DFT results

Formula	Case	Theory	Remark	Result
free-standing Hf₀.₅Zr₀.₅O₂ slab (parent phase: monoclinic P21/c, orientation: (-101), cation layers: 16)	Hf and Zr ordered on alternating planes, unpassivated	r2SCAN+rVV10	not checked against measurements	mean cation–anion bond length in cation layer 7 (numbered from the surface, average of the two faces) 2.135 Å; mean cation–anion bond length in cation layer 8 (numbered from the surface, average of the two faces) 2.135 Å
free-standing HfO₂ slab (parent phase: polar orthorhombic Pca21, orientation: (101), cation layers: 8)	polar axis [001], no adsorbates	r2SCAN+rVV10	not checked against measurements; it may have no barrier to the lower form; only metastable	mean nearest-neighbor cation–anion distance in cation layer 7 from the polarization's positive face 2.101 Å; mean nearest-neighbor cation–anion distance in cation layer 8 from the polarization's positive face 2.063 Å